{"formula": "gaseous Co(C2H5)Cl2I", "xc": "ωB97X-D3(BJ)", "remark": "spin-contaminated; a ground state's spin is unsure", "dipole moment [D]": 3.47}